intermetallic La2Au3Ga4Sn (P-4m2, #115) / r2SCAN / computed band gap with SOC: 0.00 eV
aluminum tin bromide (Al2SnBr8) (C2/m, #12) / r²SCAN+rVV10 shifted to the HSE06 gap / threshold energy for direct absorption of 1 per micrometer: 4.20 eV / computed blueshift of the absorption onset from the bandgap: 0.33 eV / threshold energy for direct absorption of 10 per micrometer: 4.23 eV / α_dir(589 nm): 0.00 per μm / ideal PCE at 0.5 μm absorber thickness (direct transitions only): 0.0 %